First-principles data

crystal & system & theory & remark & initial-state indium 1s core-electron binding energy minus its mean value in the film without defects [eV] & change in the atom's initial-state In 1s binding energy on introducing the defect [eV] \\
\hline
amorphous InGaZnO4 & In atom (with a share of the trapped electrons; neighbours O at 2.10, 2.24 and 2.30 Å; nearest metal In at 2.99 Å; 3.11 Å from the defect) at interstitial H (charge -1; as a hydroxyl; nearest metals Zn at 2.4 Å, Ga at 2.4 Å, Zn at 2.7 Å, In at 3.1 Å and In at 3.3 Å) & DFT (r2SCAN) & not checked against measurements; a learned potential made the glass; metals trap two of the electrons, and in HSE06 such forms are almost never as stable as charge +1; includes a lasting rearrangement of the glass; without the cell's charged background, about 0.2 eV higher per unit of positive charge; with the core hole its sign may differ & 0.93 & 0.66 \\